Task: estimate the HSE result for the vacancy-Be pair (V_B–Be_B) in cubic BAs.
Answer: binding energy (positive if they attract) (Fermi level at the valence band's top) 0.64 eV, binding energy (positive if they attract) (Fermi level at mid-gap) 0.05 eV, binding energy (positive if they attract) (Fermi level at the conduction band's bottom) -0.78 eV and binding energy (positive if they attract) (between neutral defects) 0.64 eV

Task: estimate the r2SCAN with HSE06 band edges result for the As vacancy (V_As) in CdGa4As4S [R3m, No. 160] (Wyck. 3a, frac. coords. 0 0 0.05, most defect-favoring growth limit) (remark: further charges may be stable).
Answer: formation energy with Fermi level at valence band top (charge +3) 1.50 eV, formation energy with Fermi level at valence band top (charge +2) 1.82 eV, formation energy with Fermi level at valence band top (charge +1) 1.58 eV, formation energy with Fermi level at valence band top (charge 0) 2.30 eV, formation energy with Fermi level at valence band top (charge -1) 3.06 eV and formation energy with Fermi level at valence band top (charge -2) 4.46 eV

Q: What does r2SCAN+rVV10 give for BiCO3 [R-3m]?
A: The calculated least direct gap is 2.14 eV and the calculated band gap with spin-orbit coupling is 1.65 eV.

Task: estimate the r²SCAN result for the (110) surface of Sc5Co4Ni [P4/mmm] (ending in Sc5Co4Ni over Sc5Co4Ni).
Answer: work function 4.02 eV

Task: estimate the r2SCAN+U result for a random substitutional alloy of Sr2V0.875Ti0.125O4 [I4/mmm, No. 139].
Answer: energy of formation -3.06 eV/atom

Task: estimate the DD-RSH-CAM result for the Cd vacancy (V_Cd) in Cd2SnSiP4 [I-4, No. 82] (on the 2c site with fractional coordinates (0, 0.5, 0.25)).
Answer: transition level above valence band (-1/-2) 0.73 eV and transition level below conduction band (-1/-2) 1.25 eV

Task: estimate the r²SCAN result for the N-S pair (N_i–S_O) in monoclinic HfO2 [P21/c, No. 14] (remark: S_O–N_i(0) can rearrange into a lower defect; S_O–N_i(-1) can rearrange into a lower defect; S_O–N_i can rearrange into a lower defect; a level of S_O–N_i may be missing).
Answer: metastable transition level above valence band (0/-1) 2.13 eV

Q: What does r2SCAN+U give for the (111) surface of CoF2 [Fm-3m] (ending in F over Co)?
A: The moment within spheres of topmost atoms (Co) is 2.70 μB.

Q: What does r2SCAN with HSE06 band edges give for the As vacancy (V_As) in CdAl4As4Se [R3m, No. 160] (Wyckoff position 3a (0, 0, 0.05)) (remark: further charges may be stable)?
A: The zero phonon line (hole capture at charge 0) is 1.15 eV, the relaxation energy (hole capture at charge 0) is 0.68 eV, the mean phonon energy (hole capture at charge 0) is 20 meV, the classical barrier to nonradiative capture (hole capture at charge 0) is 0.08 eV, the emission peak if radiative (hole capture at charge 0) is 0.47 eV and the emission width at 300 K (hole capture at charge 0) is 0.45 eV.

Q: What does r²SCAN give for the (110) face of Zr2Au2In [P4/mbm, No. 127] (terminated by 2 In over Zr)?
A: The work function is 4.46 eV.

Task: estimate the r2SCAN+rVV10 with HSE06 band edges result for Sb on S's site in Sb2S3 [P-1] (site 2i at 0.28 0.43 0.61, in the growth that favours it most).
Answer: formation energy with Fermi level at valence band top (charge +3) -1.00 eV, formation energy with Fermi level at valence band top (charge +2) -0.23 eV, formation energy with Fermi level at valence band top (charge +1) -0.14 eV, formation energy with Fermi level at valence band top (charge 0) 1.11 eV and formation energy with Fermi level at valence band top (charge -1) 2.40 eV

Q: What does HSE give for the vacancy-O pair (V_W–O_S) in 2H-WS2 (remark: O_S–v_W(-3) may not be converged; shallow levels aren't counted)?
A: The lowest stable charge is -3 e.

Task: estimate the r²SCAN result for the In-Cl pair (In_Cd–Cl_Te) in CdTe.
Answer: transition level above valence band (+2/0) 0.68 eV

Q: What does HSE give for a P interstitial (P_i) in CuAu-ordered Ga2AsP [P-4m2, No. 115]?
A: The transition level above valence band (+1/0) is 0.77 eV, the transition level below conduction band (+1/0) is 1.12 eV, the transition level above valence band (0/-1) is 1.01 eV and the transition level below conduction band (0/-1) is 0.88 eV.

Task: estimate the r2SCAN+rVV10 result for the (001) face of AuCrTe4 [P2/m, No. 10] (terminated by half a layer of Te over half a layer of Au, half a layer of Te and Te).
Answer: outer atoms move out from slab middle (Te) 0.08 Å

Q: What does r2SCAN with HSE06 band edges give for the F vacancy (V_F) in BiB2O4F [P32, No. 145] (under the most favorable growth conditions for the defect) (remark: further charges may be stable)?
A: The formation energy with Fermi level at valence band top (charge +1) is -2.74 eV.

Task: estimate the r²SCAN result for the (110) face of Sc11Si10 [I4/mmm, No. 139] (terminated by half a layer of Si over 2 Si and ScSi2).
Answer: surface energy 1.52 J/m2

Task: estimate the DD-RSH-CAM result for interstitial Zr in SrZrO3 [Pnma] (remark: further charges may be stable).
Answer: transition level above valence band (+4/+2) 5.04 eV, transition level below conduction band (+4/+2) 1.55 eV, transition level above valence band (+2/+1) 5.46 eV, transition level below conduction band (+2/+1) 1.13 eV, transition level above valence band (+1/0) 6.03 eV and transition level below conduction band (+1/0) 0.56 eV

Task: estimate the r2SCAN+rVV10 with HSE06 band edges result for a substitutional vanadium impurity at the Ga site in BaGa2Se4 [Cccm, No. 66] (under the most favorable growth conditions for the defect).
Answer: formation energy with Fermi level in mid gap 0.58 eV

Q: What does r2SCAN+rVV10 with HSE06 band edges give for antisite Sb on the In sublattice (Sb_In) in In2AlSb3 [I-4m2, No. 119] (under the most favorable growth conditions for the defect)?
A: The formation energy with Fermi level at valence band top (charge +2) is 0.65 eV, the formation energy with Fermi level at valence band top (charge +1) is 0.81 eV, the formation energy with Fermi level at valence band top (charge 0) is 1.34 eV, the formation energy with Fermi level at valence band top (charge -1) is 2.48 eV and the formation energy with Fermi level at valence band top (charge -2) is 3.77 eV.

Task: estimate the r2SCAN+rVV10 result for the (100) face of SnSbBS4 [P21, No. 4] (terminated by half a layer of S over B).
Answer: outer atoms move out from slab middle (S) 0.05 Å

Q: What does r2SCAN+rVV10 give for the (001) surface of Sr2PdSb2 [C2/m] (ending in Sr over Sb)?
A: The outer atoms move out from slab middle (Sr) is 0.01 Å.

Q: What does r2SCAN+rVV10 with HSE06 band edges give for Y on Ba's site in BaYAgSe3 [Cmcm] (in the growth that favours it most)?
A: The formation energy with Fermi level at valence band top (charge +1) is 0.40 eV and the formation energy with Fermi level at valence band top (charge 0) is 2.43 eV.

Q: What does r2SCAN+rVV10 give for the (131) face of La6As5Se [C2/m, No. 12] (terminated by La6As5Se over La6As5Se)?
A: The surface energy is 0.78 J/m2.

Task: estimate the r2SCAN+rVV10 with HSE06 band edges result for a substitutional La impurity at the Ba site (La_Ba) in BaMg5Bi4 [P-3m1, No. 164] (under the most favorable growth conditions for the defect).
Answer: formation energy with Fermi level in mid gap -0.28 eV

Q: What does r2SCAN+U give for a random substitutional alloy of Sr2V0.75Sn0.25O4 [I4/mmm, No. 139]?
A: The mixing energy is 5.6 meV/atom, the interaction parameter is 0.211 eV per shared site, the net spin moment is 0.00 μB/atom, the density is 5.31 g/cm³ and the volume above Vegard's law is 0.1 %.

Task: estimate the r²SCAN result for the (011) face of Rh5Al6 [Immm, No. 71] (terminated by Al over Rh and Al).
Answer: outer atoms move out from slab middle (Al) -0.13 Å

Task: estimate the r²SCAN result for the (100) face of Ca7CuPt2O12 [C2, No. 5] (terminated by half a layer of O over half a layer of O and 2 Ca, from the bulk band edges).
Answer: ionization energy 5.60 eV

Q: What does r2SCAN with HSE06 band edges give for the Ti vacancy (V_Ti) in half-Heusler TiCoSb [F-43m, No. 216] (under the most favorable growth conditions for the defect)?
A: The formation energy with Fermi level at valence band top (charge -1) is 2.41 eV, the formation energy with Fermi level at valence band top (charge -2) is 3.37 eV, the formation energy with Fermi level at valence band top (charge -3) is 4.31 eV and the formation energy with Fermi level at valence band top (charge -4) is 5.33 eV.

Task: estimate the r2SCAN with HSE06 band edges result for an Y interstitial (Y_i) in LuY3O6 [C2, No. 5] (under the most favorable growth conditions for the defect) (remark: further charges may be stable).
Answer: formation energy with Fermi level in mid gap 0.21 eV

Task: estimate the r2SCAN+U result for fresnoite-type Ba2VSi2O8.
Answer: net moment 0.00 μB/atom

Q: What does r2SCAN with HSE06 band edges give for the Mg vacancy (V_Mg) in calcium ferrite-type MgAl2O4 [Pnma, No. 62] (under the most favorable growth conditions for the defect) (remark: further charges may be stable)?
A: The formation energy with Fermi level at valence band top (charge +2) is 1.17 eV, the formation energy with Fermi level at valence band top (charge 0) is 2.87 eV, the formation energy with Fermi level at valence band top (charge -1) is 3.74 eV and the formation energy with Fermi level at valence band top (charge -2) is 5.53 eV.